r2SCAN predicts that Cu substituting for Al at the Σ7 (321)[-111] symmetric tilt grain boundary in CsCl-type NiAl (substituting for Al 2.8 Å from the boundary plane, one solute atom per 0.92 nm²) (remark: not checked against measurements) has an E$_{seg}$ vs. substitutional solute in bulk NiAl (E$_{seg}$ < 0: segregation favored) of -0.04 eV.
RPBE predicts that P substituting for Ni at the coincidence interface of NiAl(110) with N-terminated wurtzite AlN(000-1) (one solute atom per 0.93 nm², matched at 8:11 surface cells, rotated by 12.4°, AlN strained by 3.7% and -2.7%) (remark: not checked against measurements; an idealized interface, with no sites tried inside the AlN; the solute relaxes over 1 Å off that site) has a solute binding energy at the most stable site relative to a substitutional site in bulk NiAl, negative if bound of -1.94 eV.
r2SCAN predicts that Mo_Al at the NiAl(110)/α-quartz SiO$_{2}$(0001) coincidence interface with O-terminated SiO$_{2}$ (substituting for Al 1.1 Å from the interface plane, one solute atom per 1.74 nm², matched at 15:8 surface cells, rotated by 30°, SiO2 strained by 2.9% and 0.8%) (remark: not checked against measurements; an idealized interface, with no sites tried inside the SiO2; the partner has distorted) has an E$_{seg}$ vs. substitutional solute in bulk NiAl (E$_{seg}$ < 0: segregation favored) of -0.42 eV.
r2SCAN+rVV10 gives Mn substituting for Ni at the coincidence interface of NiAl(110) with two sheets of graphene (substituting on the most compressed Ni site, one solute atom per 1.04 nm², matched at 9:20 surface cells, rotated by 30°, graphene strained by 0.8% and -1.2%) (remark: not checked against measurements; an idealized interface, with no sites tried inside the graphene) an E$_{seg}$ vs. substitutional solute in bulk NiAl (E$_{seg}$ < 0: segregation favored) of -0.20 eV.